With EAM (force field), we obtain for the (311) surface of Au (space group Fm-3m) (3.7 Å film) a surface energy of 1.9 J/m². As measured, Au (Fm-3m) has a mean surface energy of 1.4 J/m² (solid-vapor).

With revPBE+D3(BJ), we obtain for the (11-20) surface of rhombohedral ordered AlAs0.8Sb0.2 (space group R3m, no. 160) (4.1 Å thick layer) (remark: doubtful: it includes the strain energy of another functional's geometry) a surface energy of 0.9 J/m².

Calculations on the (0 1 0) surface of orthorhombic CuSe2 (15.3 Å thick layer) with PET-OMat-S (machine-learned potential) yield a surface energy of 0.1 J/m².

Calculations on the (10-10) surface of rhombohedral N3 Nb2 Ta1 (space group R32, no. 155) (7.3 Å thick layer) with PBEsol yield a surface energy of 3.3 J/m².

Calculations on the (100) surface of ZrTiO4 (space group C2) (9.7 Å film) with rigid-ion Morse (force field) (remark: doubtful) yield a surface energy of 1.9 J/m².

Calculations on the (0 1 0) surface of orthorhombic C1 Mo1 N2 Ta2 (space group Amm2, no. 38) (9.1 Å thick layer) with SevenNet-l3i5 (machine-learned potential) yield a surface energy of 2.6 J/m².

Calculations on the (11-20) surface of trigonal Pb2 Se1 Sn1 Te2 (space group P-3m1, no. 164) (8.9 Å thick layer) with MACE-MPA-0 (machine-learned potential) yield a surface energy of 0.2 J/m².

With LDA, we obtain for the (0 1 0) surface of orthorhombic Ge2 Pd1 Pt1 (space group Pmn2_1, no. 31) (17.2 Å thick layer) (remark: doubtful: it includes the strain energy of another functional's geometry) a surface energy of 1.7 J/m².

With PBE, we obtain for the (10-10) surface of 211 MAX phase Ti2AlC (10.6 Å thick layer) a surface energy of 2.6 J/m².

With PW91, we obtain for the (0 1 0) surface of orthorhombic Co1 P1 Re1 (space group Pnma, no. 62) (3.8 Å thick layer) (remark: doubtful: it includes the strain energy of another functional's geometry) a surface energy of 2.2 J/m².

With PBE, we obtain for the (0 1 0) surface of monoclinic C4 Mo1 Nb1 Zr2 (space group C2/m, no. 12) (8.0 Å thick layer) a surface energy of 2.8 J/m².

With LDA+U, we obtain for the (10-11) surface of TiO2 (space group P3121) (3.9 Å film) (remark: doubtful: it includes the strain energy of another functional's geometry) a surface energy of 0.6 J/m². As measured, TiO2 (rutile, P42/mnm) has a mean surface energy of 2.2 J/m² (calorimetry).

Calculations on the (1 0 0) surface of anti-Ruddlesden–Popper Ca4Bi2O (7.1 Å thick layer) with PBEsol yield a surface energy of 0.9 J/m².

With SevenNet-l3i5 (machine-learned potential), we obtain for the (1 0 0) surface of monoclinic CoGe (11.4 Å thick layer) a surface energy of 1.6 J/m².

Calculations on the (0 1 0) surface of orthorhombic Mo2 W1 (space group Fmmm, no. 69) (11.2 Å thick layer) with EAM (force field) yield a surface energy of 2.3 J/m².

With r2SCAN, we obtain for the (1 0 0) surface of alpha-LiSiNO (10.5 Å thick layer) a surface energy of 1.8 J/m².